First-principles data

At the hybrid DFT (HSE06) level, an As dangling bond (backed by two Ga and one In) with added H near the interface of Al2O3 on In0.5Ga0.5As(110) (0.6 Å into the In0.5Ga0.5As from interface 1, the upper (110) face of In0.5Ga0.5As against Al2O3) (remark: one site in one model) shows a net spin moment (charge state +2) of 0.00 μB.